glassy SiO2, reaction Si-O + HBr → Si-Br + H-O of one molecule with one Si-O bond, one bond selected for low ETS, r = 1.63 Å, CN(attacked Si) = 4 O, CN(leaving O) = 2 Si, θ(Si–O–Si) = 122° | r2SCAN+rVV10 (remark: barely checked against measurements; a learned potential made the glass; probably about 0.2 eV too low, to judge by coupled cluster on molecules) | relative TS energy ΔETS (w.r.t. the gas-phase reactant and guest-free glass) 0.72 eV | ΔE‡ relative to the molecule's lowest minimum beside the bond 1.22 eV
bare Ru(0001) slab, reaction Hf(NMe2)4 → C8H23HfN4* + H* (by C-H scission; Hf(NMe2)4 = tetrakis(dimethylamido)hafnium) at a full inhibitor layer of benzotriazole (bound by benzotriazole → C6H5N3*; 1.9 per nm²), less one molecule per cell,, simulation cell cross-section 1.57 nm² | rev-vdW-DF2//r2SCAN+rVV10 (remark: not checked against measurements) | apparent barrier (transition state vs. separated reactants) -1.61 eV | Ea from the adsorbed state 0.35 eV | transition-state destabilization by the inhibitor (positive if raised), inhibited minus uninhibited surface at their respective best sites 1.23 eV | energy change of reaction from isolated reactants to adsorbed products -2.35 eV
bare W(110), reaction [C5H14NSi]* + HfCp2Me2 → Me* + [C5H14NSi]Hf(C5H5)2Me* (HfCp2Me2 = bis(cyclopentadienyl)dimethylhafnium) at a full inhibitor layer of (dimethylamino)trimethylsilane (bound by SiMe3(NMe2) → SiC5H14N* + ½ H2; 2.0 per nm²), 1.48 nm² cell | r2SCAN+rVV10 (remark: not checked against measurements; from a constrained structure, not a true saddle) | apparent barrier (transition state vs. separated reactants) 1.34 eV | Ea from the adsorbed state 1.99 eV
a-HfO2 with an OH site density of 6.7 sites/nm², reaction O-H* + Ru(EtCp)2 → O-Ru(EtCp)* + EtCpH (Ru(EtCp)2 = bis(ethylcyclopentadienyl)ruthenium) at a full inhibitor layer of aniline (bound by aniline + OH* → C6H6N* + H2O; 4.2 per nm²), simulation cell cross-section 1.19 nm² | rev-vdW-DF2//r2SCAN+rVV10 (remark: not checked against measurements; from a constrained structure, not a true saddle; one patch of a glass that a learned potential made) | apparent barrier (transition state vs. separated reactants) 4.70 eV | Ea from the adsorbed state 5.39 eV | transition-state destabilization by the inhibitor (positive if raised), inhibited minus uninhibited surface at their respective best sites 3.89 eV
a-Si3N4 slab terminated by NH2 (4.3 nm⁻²) and NH (4.3 nm⁻²), reaction N-[C3H7Cl2Si]* + HfCp(NMe2)3 → N-Hf(C5H5)(NMe2)2* + [C3H7Cl2Si]NMe2 (HfCp(NMe2)3 = (cyclopentadienyl)tris(dimethylamido)hafnium) at a full inhibitor layer of trichloro(propyl)silane (bound by Si(nPr)Cl3 + H* → SiC3H7Cl2* + HCl; 2.6 per nm²), simulation cell cross-section 1.16 nm² | optB88-vdW//r2SCAN+rVV10 (remark: not checked against measurements; from a constrained structure, not a true saddle; its edge-sharing tetrahedra may be unusually reactive; one patch of a glass that a learned potential made; the slab has a lower form) | apparent barrier (transition state vs. separated reactants) 6.21 eV | Ea from the adsorbed state 7.29 eV
amorphous Al2O3 with 7.2 OH per nm², reaction [C6H5N]H* + Ru(EtCp)2 → [C6H5N]Ru(EtCp)* + EtCpH (Ru(EtCp)2 = bis(ethylcyclopentadienyl)ruthenium) at a full inhibitor layer of aniline (bound by aniline + OH* → C6H6N* + H2O; 4.5 per nm²), less one molecule per cell,, 1.11 nm² cell | optB88-vdW//r2SCAN+rVV10 (remark: not checked against measurements; a higher saddle may lie on the way; one patch of a glass that a learned potential made; the slab has a lower form) | apparent barrier (transition state vs. separated reactants) 2.85 eV